DFT results

* YNiPt2 (space group P6_3/mmc, #194): r2SCAN magnetic moment 0.2 μ_B/atom